DFT results

With rMS-RPBEl, we obtain for Hf$_3$SSe$_2$Te$_3$ (space group P3m1) an electronic density of states near the Fermi level (within about 0.2 eV) of 0.192 states/eV per atom. Calculations on Ir$_4$Cd$_3$Si (space group I4/mmm) with r²SCAN+SOC yield a volume of 15.6 A^3/atom. Calculations on NbMoW$_4$CN$_5$ (space group Pm) with optB88-vdW (remark: doubtful: it includes the strain energy of another functional's geometry) yield a formation energy from the elements of -0.49 eV/atom. With r²SCAN+SOC, we obtain for Au$_2$InSn$_4$ (space group R-3m) a volume of 25.5 A^3/atom.